Calculated properties

According to r²SCAN+U, CuGa₂O₁₀Se₃ (Pmna, orthorhombic) has a magnetic moment of 0.0 μB per atom. At the DFT-r2SCAN level, Ag₂Ga₃Zn (C2/m, monoclinic) shows a states at the Fermi level per eV per atom of its element (Ag 4d) of 0.057, a states at the Fermi level per eV per atom of its element (Zn 3d) of 0.010, a states at the Fermi level per eV per atom of its element (Ga 4s) of 0.098 and a states at the Fermi level per eV per atom of its element (Ga 4p) of 0.34.